Computed values

Si + Sn system (two neutral atoms in free space), classical trajectories on the repulsive branch of the lowest potential curve found, at the stated c.m. energy; scalar-relativistic MP2 (remark: not checked against measurements); diffusion cross section at 100 eV 3.85 Å²; diffusion cross section at 300 eV 2.35 Å²; diffusion cross section at 1000 eV 1.23 Å²
Pca2_1 HfO₂ (110) slab in vacuum (7 cation layers), bulk P ∥ c, clean slab; r²SCAN+rVV10 (remark: not checked against measurements); mid-film polar off-centering as a proportion of bulk, measured along the bulk off-centering direction 100 %; magnitude of the lateral cation–anion polar displacement at the film's mid-thickness 0.287 angstrom; absolute out-of-plane polar displacement of the cations with respect to the anions at mid-film 0.003 angstrom
pristine α-Al₂O₃(0001), ordered monolayer of the thiol C11H24S (R-SH → RS* + H*, R = undecyl, H* on a surface anion), coverage 3.41 molecules nm⁻², 2 per surface cell; BEEF-vdW on rev-vdW-DF2 geometries (remark: not checked against measurements); energy of reaction per attached molecule starting from the unfunctionalised substrate and the gas (negative if downhill) -1.94 eV
gas-phase dissociative electron attachment e⁻ + Hf(SiMe3)Cl3 → HfCl3 + SiMe3⁻; B2GP-PLYP-D3(BJ)//ωB97X-D3(BJ) (remark: not checked against measurements); thermochemical threshold at 0 K 2.03 eV